Computed values

When Ba3 Cu1 K1 O4 (I4mm) is calculated with DFT-PBE, the mass density is 5.08 g/cc, the decomposition energy ΔE_d (compound minus competing phases) is 7 meV/atom and the cohesion energy is 4.50 eV per atom.
When Nb3O7 (I-4m2) is calculated with DFT-PBEsol, the mass density is 4.79 g/cc and the Fermi-level density of states is 0.30 per eV per atom.
We ran r2SCAN+rVV10 on I1 Ru1 Th1 (P3̄m1) and found that its mass density is 8.31 g/cc, its decomposition energy ΔE_d (compound minus competing phases) is 48 meV/atom, its cohesion energy is 5.70 eV per atom and its Fermi-level density of states is 0.49 per eV per atom.
When SrPtSb-type BaPtAs is calculated with r2SCAN+rVV10, the mass density is 8.79 g/cc, the decomposition energy ΔE_d (compound minus competing phases) is 23 meV/atom, the cohesion energy is 4.93 eV per atom and the Fermi-level density of states is 0.55 per eV per atom.